First-principles data

When the reaction 1/2 F2(g) → F(surface) on bare TiN(100) following fluorine adsorption, 8.4 × 10¹⁴ cm⁻² F added (0.71 nm² cell) is calculated with rev-vdW-DF2//r2SCAN+rVV10 (remark: not checked against measurements), the mean energy of reaction for building up this coverage from zero is -4.06 eV and the avg. reaction energy, initial coverage 5.6 nm⁻², final coverage as stated is -3.78 eV. We ran RPBE//r2SCAN+rVV10 on the reaction 1/2 Cl2(g) → Cl(surface) on rearranged form of bare C54-TiSi2(001), after adsorbing 3.8 Cl per nm² (1.57 nm² cell) (remark: not checked against measurements; a rebuilt layer, which a real surface needn't reach) and found that its mean energy of reaction for building up this coverage from zero is -2.32 eV and its avg. reaction energy, initial coverage 0.6 nm⁻², final coverage as stated is -2.38 eV. We ran r2SCAN+rVV10 on the reaction HF(g) → HF(surface, split or whole) on HF/β-Si<sub>3</sub>N<sub>4</sub>(10-10) (3.0 molecules nm⁻² adsorbed on the clean surface) (1.32 nm² cell) (remark: not checked against measurements; a rebuilt layer, which a real surface needn't reach) and found that its mean energy of reaction for building up this coverage from zero is -4.84 eV and its avg. reaction energy, initial coverage 2.3 nm⁻², final coverage as stated is -4.56 eV. When the reaction N(g) → N(surface) on initially bare Cu(100), after adsorbing 15.8 N per nm² (1.01 nm² cell) is calculated with r2SCAN+rVV10 (remark: this method missed its lab check; a rebuilt layer, which a real surface needn't reach), the mean energy of reaction for building up this coverage from zero is -4.09 eV. When the reaction Cl(surface) + 1/2 F2(g) → F(surface) + 1/2 Cl2(g) on Cl-terminated Si(100)-(2×1), one Cl per dimer atom, after substituting F for 6.8 Cl per nm² (1.18 nm² cell) is calculated with rev-vdW-DF2//r2SCAN+rVV10 (remark: r2SCAN+rVV10 missed its lab check on metals), the mean energy of reaction for building up this coverage from zero is -1.98 eV. When the reaction HI(g) → I(surface) + 1/2 H2(g) on I/Al(110) with 13.3 I atoms nm⁻² adsorbed on the originally clean surface (0.90 nm² cell) is calculated with rev-vdW-DF2//r2SCAN+rVV10 (remark: r2SCAN+rVV10 missed its lab check; a rebuilt layer, which a real surface needn't reach), the mean energy of reaction for building up this coverage from zero is -1.18 eV. We ran r2SCAN+rVV10 on the reaction 1/2 O2(g) → O(surface) on O/Ru(10-10) with 13.1 O atoms nm⁻² adsorbed on the originally clean surface (0.92 nm² cell) (remark: this method missed its lab check; r2SCAN+rVV10's magnetism here may be an artefact) and found that its mean energy of reaction for building up this coverage from zero is -2.44 eV and its avg. reaction energy, initial coverage 8.7 nm⁻², final coverage as stated is -1.69 eV. We ran r2SCAN+rVV10 on the reaction O(surface) + 2 HBr(g) → 2 Br(surface) + H2O(g) on structurally rearranged, initially clean (001) face of monoclinic HfO<sub>2</sub> with 2.8 oxygen atoms per square nanometer each replaced by 2 Br (1.05 nm² cell) (remark: not checked against measurements; a rebuilt layer, which a real surface needn't reach) and found that its mean energy of reaction for building up this coverage from zero is -1.96 eV and its avg. reaction energy, initial coverage 0.9 nm⁻², final coverage as stated is -1.39 eV. When the reaction HI(g) → I(surface) + 1/2 H2(g) on I/Pt(111) with 1.2 I atoms nm⁻² adsorbed on the originally clean surface (0.80 nm² cell) is calculated with RPBE//r2SCAN+rVV10 (remark: r2SCAN+rVV10 missed its lab check; r2SCAN+rVV10's magnetism here may be an artefact), the mean energy of reaction for building up this coverage from zero is -1.14 eV. We ran HSE06//r2SCAN+rVV10 on the reaction OH(surface) + HF(g) → F(surface) + H2O(g) on hydroxylated m-ZrO<sub>2</sub> (-111) surface, bridging OH density 4.5 nm⁻², following replacement of 0.8 OH nm⁻² by F (1.33 nm² cell) (remark: not checked against measurements) and found that its mean energy of reaction for building up this coverage from zero is -0.67 eV. When the reaction O(surface) + 2 HCl(g) → 2 Cl(surface) + H2O(g) on initially bare wurtzite-structure ZnO(10-10) in which each of 1.5 O per nm² has been replaced by 2 Cl (1.34 nm² cell) is calculated with r2SCAN+rVV10 (remark: not checked against measurements), the mean energy of reaction for building up this coverage from zero is -2.50 eV and the avg. reaction energy, initial coverage 0.7 nm⁻², final coverage as stated is -2.48 eV. When the reaction S(g) → S(surface) on initially bare Mo(110), after adsorbing 3.6 S per nm² (0.84 nm² cell) is calculated with RPBE//r2SCAN+rVV10 (remark: r2SCAN+rVV10 missed its lab check), the mean energy of reaction for building up this coverage from zero is -5.75 eV. We ran HSE06//r2SCAN+rVV10 on the reaction OH(surface) + HF(g) → F(surface) + H2O(g) on Si0.5Ge0.5(100), with OH on each dimer's Si and H on its Ge, on alternate sides of the row, after replacing 2.4 OH per nm² by F (1.23 nm² cell) (remark: r2SCAN+rVV10 missed its lab check on metals; one random arrangement of the alloy) and found that its mean energy of reaction for building up this coverage from zero is -0.41 eV and its avg. reaction energy, initial coverage 1.6 nm⁻², final coverage as stated is -0.41 eV. When the reaction H(g) → H(surface) on initially clean Ge(100)-p(2×2) with buckled dimers after adsorption of 4.7 H atoms per nm² (1.28 nm² cell) is calculated with RPBE//r2SCAN+rVV10 (remark: r2SCAN+rVV10 missed its lab check on metals), the mean energy of reaction for building up this coverage from zero is -2.66 eV. We ran rev-vdW-DF2//r2SCAN+rVV10 on the reaction H(g) → H(surface) on initially bare CoSi2(111), ending in a Si-Co-Si trilayer, after adsorbing 24.6 H per nm² (1.10 nm² cell) (remark: not checked against measurements; a rebuilt layer, which a real surface needn't reach) and found that its mean energy of reaction for building up this coverage from zero is -2.46 eV. We ran RPBE//r2SCAN+rVV10 on the reaction OH(surface) + HF(g) → F(surface) + H2O(g) on hydroxylated β-Ga2O3(010), with 5.8 terminal OH and 5.8 bridging OH per nm², after replacing 11.6 OH per nm² by F (1.37 nm² cell) (remark: not checked against measurements; a rebuilt layer, which a real surface needn't reach) and found that its mean energy of reaction for building up this coverage from zero is -0.20 eV and its avg. reaction energy, initial coverage 8.7 nm⁻², final coverage as stated is 0.11 eV.